{"formula": "Tl2WCl8", "sg": "C2/m", "xc": "r²SCAN+rVV10", "mean Bader charge (Tl) [e]": 0.79, "mean Bader charge (W) [e]": 2.45, "mean Bader charge (Cl) [e]": -0.50}
{"formula": "Ga3TaZn3", "sg": "R-3m", "xc": "r²SCAN", "reflectance (450 nm) [%]": 49, "reflectance (550 nm) [%]": 45, "reflectance (633 nm) [%]": 39, "reflectance (650 nm) [%]": 39}